Task: estimate the HSE06+SOC result for free holes in SnSiO3 in No. 148.
Answer: Seebeck coefficient at 900 K and a carrier concentration of 1e+18 cm⁻³ 530 μV/K, Seebeck coefficient at 900 K and a carrier concentration of 1e+19 cm⁻³ 333 μV/K and Seebeck coefficient at 900 K and a carrier concentration of 1e+20 cm⁻³ 154 μV/K

Task: estimate the DFT (r2SCAN) result for NaBa4CuO10C2 in No. 121.
Answer: static εr 12

Q: What does r2SCAN+SOC give for free holes in tin monosulfide (SnS) in No. 63 (remark: The undoped crystal's own electrons and holes change the coefficient by 10 μV/K or more up to 10¹⁹ per cm³ at 900 K, and the second set's often at heavier doping and lower temperature too. Those values hang on the gap, and on giving electrons and holes the same relaxation time. r2SCAN usually makes a gap too narrow. HSE06 gives these bands a gap of 1.31 eV)?
A: The Seebeck coefficient at 900 K and a carrier concentration of 1e+18 cm⁻³ is 220 μV/K, the Seebeck coefficient at 900 K and a carrier concentration of 1e+19 cm⁻³ is 501 μV/K, the Seebeck coefficient at 900 K and a carrier concentration of 1e+20 cm⁻³ is 313 μV/K and the Seebeck coefficient at 900 K and a carrier concentration of 1e+21 cm⁻³ is 125 μV/K.

Task: estimate the DFT (r2SCAN) result for Zn2NF in Pna21 (remark: signs depend on the cell's orientation).
Answer: piezoelectric charge constant (d15) -4.0 pC/N, piezoelectric charge constant (d24) -3.9 pC/N, piezoelectric charge constant (d31) -0.1 pC/N, piezoelectric charge constant (d32) 3.5 pC/N and piezoelectric charge constant (d33) 5.7 pC/N